| compound | space group | method | ΔHf [eV per atom] |
|---|---|---|---|
| orthorhombic La2Y2SnGeO | Cmcm, No. 63 | SevenNet-0 (machine-learned potential) | -1.47 |